Simulation summary

PBE0-D3(BJ) on r2SCAN+rVV10 geometries gives the reaction Si-N + H2O → Si-OH + H-N of one molecule with one Si-N bond in silicon-rich amorphous SiN:H network in which H makes up 13% of the atoms (Si₅₂N₅₆H₁₆ cell) (at one 1.75 Å bond picked for a low transition state, with the attacked Si bonded to 3 N and 1 Si, and the leaving N to 1 H and 2 Si at angles of 109° and 123° to the bond) (remark: not checked against measurements; the glass is a bond-switching model) an energy of the molecule beside the bond before it reacts (relative to the free gas and the empty glass) of -0.51 eV. r2SCAN gives a vacancy of C next to a vacancy of Si in 4H-SiC [P63mc] (on the hexagonal site of C and the quasi-cubic site of Si, net spin 0 μB at charge -2 and 1 μB at charge -3) (remark: one charge would lose its carrier to a band; this method missed its lab check) a transition level above valence band (-2/-3) of 2.65 eV and a transition level below conduction band (-2/-3) of -0.05 eV. r2SCAN predicts that a Hf atom (bonded to 7 O at 2.07 to 2.38 Å and 1 F at 2.61 Å; bonded to the added F; 3.4 Å into the amorphous HfO2 from the electrode's outer plane) at F on O's site (1.9 Å into the amorphous HfO2 from the electrode's outer plane) in a stack of amorphous HfO₂ layer between (001)-oriented TiN electrodes with an additional 5.2 oxygen atoms per square nanometre (remark: one small model of the interface; the stack has a lower, rebuilt form) has a Bader charge of Hf (ground state) of 2.76 e and a gain of electrons on the atom with a core hole (in the bands within about 1 eV of the Fermi level) of 0.36. ωB97M-V/SMD//B3LYP-D4 with 12 explicit outer waters gives the aqueous [Sn(C₆H₄O₂)(H₂O)₂] complex (seesaw, singlet, ligand bound by 2 phenolic O; ligand, in any protonation state: catecholate) a total intrinsic atomic orbital charge on the outer waters of -0.04 e. r2SCAN+rVV10 gives the band of the rock of CH3 bonded to N (mixed with the antisymmetric deformation of CH3 bonded to N; the highest in wavenumber of 4 such; one mode per cell) at the reacting site after the step N-H* + SiMe3(NMe2) → N-SiMe2(NMe2)* + CH4 on β-Si₃N₄(0001) (NH₂: 6.0 nm⁻², NH: 6.0 nm⁻²) (computational cell 1.5 nm² in area) (remark: the product may have lower forms) a share of the named motion in the band of 59 %. PBEsol gives GaN [P6₃mc] (WZ, (112̄0)[0001] shear loading, other σ_ij = 0) (remark: not checked against measurements; in r2SCAN an instability sets in before the peak) an engineering shear strain at the peak stress of 35 %. HSE06 predicts that N-doped amorphous In-Zn-O (one N_O, In:Zn = 1:1) (O site with initial bond lengths O–Zn = 1.93, 1.95, 2.18 Å and O–In = 2.05 Å) (remark: a learned potential made the glass; not checked against measurements, and a related check on crystals missed; a single hole may be bound too weakly; one site in one model) has a transition level below conduction band (+1/0) of 0.32 eV, a transition level below conduction band (0/-1) of 0.47 eV, a transition level above valence band (+1/0) of 1.68 eV and a transition level above valence band (0/-1) of 1.53 eV. HSE06-D3(BJ)//r2SCAN+rVV10 gives the reaction H* + H* → H2(g) (recombinative desorption) at two top atoms that surface each other across a trough (Ge-H and Ge-H) on H/Ge(110) (slab model with a 1.36 nm² lateral cell) (remark: r2SCAN+rVV10 missed its lab check on barriers) an activation barrier of 1.77 eV and a reverse barrier (from the adsorbed products) of 0.08 eV. PBEsol gives WC-type ZrTe (geometry optimized at the r²SCAN level) (remark: its Fermi surface is small, so slight doping could change this greatly) a mean Fermi velocity of 3.08 ×10⁵ m/s. r2SCAN gives an O atom (bonded to 3 In and 1 Ga; 3.65 Å from the defect) at an O vacancy (charge +2; the missing O was bonded to 3 In; nearest metals In at 2.2 Å, In at 2.5 Å, Ga at 2.7 Å, Zn at 2.7 Å and Zn at 2.8 Å) in amorphous In-Ga-Zn oxide (In:Ga:Zn = 2:1:1) (remark: such values missed their lab check; a learned potential made the glass; includes a lasting rearrangement of the glass) a quadrupole coupling C_Q of ¹⁷O of 3.43 MHz and a field-gradient asymmetry η of 0.52. transition-state theory on ωB97M-V//r2SCAN+rVV10 predicts that PH3 adsorbed on Si(100)-(2×1):Cl with one Cl per dimer atom (1.18 nm² of surface per supercell) (remark: not checked against measurements) has a Arrhenius activation energy of molecular desorption (250 °C) of 0.05 eV, a log10 of the rate constant of molecular desorption in s⁻¹ (150 °C) of 12.7, a log10 of the rate constant of molecular desorption in s⁻¹ (250 °C) of 12.9, a log10 of the rate constant of molecular desorption in s⁻¹ (350 °C) of 12.9 and a log10 of the rate constant of molecular desorption in s⁻¹ (450 °C) of 12.9. RPBE on rescaled r2SCAN geometries predicts that an unsupported (0001) film with a thickness of 1.88 nm, made of TaN [P6̄m2] (13 atomic planes, top and bottom surfaces terminated by tantalum) (remark: not checked against measurements) has an excess energy over the bulk crystal (0 K, surplus atoms referred to Ta metal) of 0.216 eV/atom and an excess energy per nominal surface area (0 K, surplus atoms referred to Ta metal) of 2.96 J/m².